First-principles data

formula	functional	remark	result
amorphous Ta39La26Zr22Hf13 oxide	r²SCAN with HSE06's shift	a learned potential made the glass	calculated Tauc gap energy E_T 5.072 eV; n at 633 nm 2.090
Hf₀.₇₆Sc₀.₁₄Ta₀.₁O₁.₉₈ glass	r²SCAN with HSE06's shift	a learned potential made the glass	calculated Tauc gap energy E_T 5.174 eV; n at 633 nm 2.105
Ta₀.₇Si₀.₂Ti₀.₁O₂.₃₅ glass	r²SCAN with HSE06's shift	a learned potential made the glass	calculated Tauc gap energy E_T 4.664 eV; n at 633 nm 1.965
amorphous Ge11As6Se74Te9	r²SCAN with HSE06's shift	a learned potential made the glass; this method failed a lab check: Tauc gap, between like materials	calculated Tauc gap energy E_T 1.402 eV
Si₀.₆₇Al₀.₂₆P₀.₀₇O₁.₉₀₅ glass	r²SCAN with HSE06's shift	a learned potential made the glass	calculated Tauc gap energy E_T 6.915 eV; n at 633 nm 1.470
Nb₀.₅₅Ti₀.₂₄Hf₀.₂₁O₂.₂₇₅ glass	r²SCAN with HSE06's shift	a learned potential made the glass	calculated Tauc gap energy E_T 4.162 eV; n at 633 nm 2.260
Zr₀.₅₃Hf₀.₄₇O₂ glass	r²SCAN with HSE06's shift	a learned potential made the glass	calculated Tauc gap energy E_T 5.199 eV; n at 633 nm 2.141
amorphous Ge26Si14Te60	r²SCAN with HSE06's shift	a learned potential made the glass; this method failed a lab check: Tauc gap, between like materials	calculated Tauc gap energy E_T 0.679 eV
Zr₀.₆₂Ba₀.₃₈O₁.₆₂ glass	r²SCAN with HSE06's shift	a learned potential made the glass	calculated Tauc gap energy E_T 5.336 eV; n at 633 nm 1.976
Ca₀.₃₁Al₀.₂₈Si₀.₂₂Ge₀.₁₉O₁.₅₅ glass	r²SCAN with HSE06's shift	a learned potential made the glass	calculated Tauc gap energy E_T 5.185 eV; n at 633 nm 1.653
SiAlBaOxNy glass (Si:Al:Ba = 67:24:9, O:N = 52:48)	r²SCAN with HSE06's shift	a learned potential made the glass	calculated Tauc gap energy E_T 5.031 eV; n at 633 nm 1.792
La₀.₃₉Hf₀.₂₅Si₀.₂₄Zr₀.₁₂O₁.₈₀₅ glass	r²SCAN with HSE06's shift	a learned potential made the glass	calculated Tauc gap energy E_T 5.657 eV; n at 633 nm 1.946
Sb₄₃Si₂₀Te₃₇ glass	r²SCAN with HSE06's shift	a learned potential made the glass; this method failed a lab check: Tauc gap, between like materials	calculated Tauc gap energy E_T 0.646 eV
Al₀.₈₅Sc₀.₀₉Zr₀.₀₆O₁.₅₃ glass	r²SCAN with HSE06's shift	a learned potential made the glass	calculated Tauc gap energy E_T 5.862 eV; n at 633 nm 1.755
Si₀.₈₆Na₀.₁₄O₁.₇₉ glass	r²SCAN with HSE06's shift	a learned potential made the glass	calculated Tauc gap energy E_T 7.043 eV; n at 633 nm 1.471
amorphous Sn42Si24Zr20In14 oxide	r²SCAN with HSE06's shift	a learned potential made the glass	calculated Tauc gap energy E_T 3.490 eV; n at 633 nm 1.958